DFT results

| Formula | Symmetry | System | Functional | Remark | Result |
|---|---|---|---|---|---|
| GaAl<sub>3</sub>P<sub>4</sub> (gallium aluminum phosphide) | P-43m, No. 215 | Cu-for-Al substitution, ordered alloy, elemental reference states for all atomic chemical potentials | hybrid DFT (HSE06) | not checked against measurements | defect formation energy E^f for a mid-gap Fermi level 2.76 eV; stable charge state q at midgap E<sub>F</sub> -1 e; defect formation energy at the valence band maximum (q = +1) 3.19 eV; defect formation energy at the valence band maximum (q = 0) 3.24 eV; defect formation energy at the valence band maximum (q = -1) 3.92 eV; defect formation energy at the valence band maximum (q = -2) 5.14 eV |
| gas-phase reaction WH<sub>3</sub>Br<sub>2</sub> + H<sub>2</sub> → WH<sub>4</sub>Br + HBr | - | - | collision-limit rate theory on PW6B95-D3(BJ)//ωB97X-D3(BJ) | the same calculation in ωB97M-V missed its lab check on rates; no saddle was found, and the real rate may be far lower; strong spin-orbit coupling is left out | log10 k<sub>∞</sub> at 100 °C (upper limit, k<sub>∞</sub> in cm³ molecule⁻¹ s⁻¹) -29.3; log10 k<sub>∞</sub> at 200 °C (upper limit, k<sub>∞</sub> in cm³ molecule⁻¹ s⁻¹) -24.7; log10 k<sub>∞</sub> at 300 °C (upper limit, k<sub>∞</sub> in cm³ molecule⁻¹ s⁻¹) -21.8; log10 k<sub>∞</sub> at 400 °C (upper limit, k<sub>∞</sub> in cm³ molecule⁻¹ s⁻¹) -19.7 |
| 4H-SiC | P6<sub>3</sub>mc, No. 186 | antisite C on the Si sublattice complexed with a N-for-C substitution, 4H polytype, charge 0, spin 1/2, on the hexagonal site of C and the quasi-cubic site of Si, about Cs symmetry, nucleus: C with 3 C at 1.57 Å, part of the defect and with the most spin | PBEsol on HSE06 geometries | - | carbon-13 contact hyperfine coupling 65.3 MHz; dipolar part of the ¹³C hyperfine interaction, (A∥ − A<sub>iso</sub>)/2 50.5 MHz; net unpaired spin inside the atomic Voronoi polyhedron 0.472 electrons |
| In-site Cu with added H close to the a-HfO<sub>2</sub>/a-In<sub>2</sub>O<sub>3</sub> interface | - | 3.2 angstroms inside the In<sub>2</sub>O<sub>3</sub> (amorphous) from interface 1 | hybrid DFT (HSE06) | one site in one model; its depth differs with its charge; this method missed its lab check | isotropic 63Cu hyperfine parameter at the most spin-polarized atom in charge state +2 -403.7 MHz |
| surface reaction cyclo[C(CH<sub>2</sub>O)CHCHCHCH](ads) → cyclo[C(CH<sub>2</sub>)CHCHCHCH](ads) + O(ads) on Pt(111) | - | - | rev-vdW-DF2 | - | TS O···C distance (bond cleavage) 1.91 Å; magnitude of the imaginary frequency at the transition state in the rigid-slab approximation 432 cm-1; q<sub>ads</sub>(TS), net Bader charge -0.38 e; zero-point energy correction to the forward activation energy -0.07 eV |
| H at the Σ3 (111)[1-10] symmetric tilt grain boundary in bcc W | - | with 1.44 solute atoms per square nanometre | DFT (PBEsol) | the same calculation in r2SCAN missed its lab check | segregation energy at the most stable site, relative to the most stable site in bulk W (negative = bound) -1.21 eV |
| tetragonal TiSrO<sub>3</sub> | I4/mcm, No. 140 | Au-for-Ti substitution, spin magnetic moments of 0 and 1 μB in charge states -1 and -2, respectively | DD-r²SCAN | one charge is never the lowest (negative U); depends on the cell's size; may include a distortion of the host itself; such values missed their lab check | emission FWHM at 0 K for hole capture in charge state -2 0.61 eV |
| H-covered Ge(001)-2×1 | - | reaction BCl3(g) + H* → BCl2* + HCl(g) (exchange with a surface group; the two bonds swap partners) at a surface Sn atom next to Ge, 2.56 nm² cell | RPBE//r²SCAN+rVV10 | not checked against measurements | energy of adsorption before reaction, with negative values for bound states 0.34 eV; ΔE<sub>rxn</sub> from the separated reactants to the separated products 0.73 eV; pre-desorption reaction energy, from separated reactants to adsorbed products 0.97 eV; desorption energy of the gaseous product -0.24 eV |